Computed values

crystal, space group, case, functional, net spin moment [μB per atom]
Ni-Sn compound NiSn, P63/mmc, using the AuSn cell parameters, DFT-r2SCAN, 0.00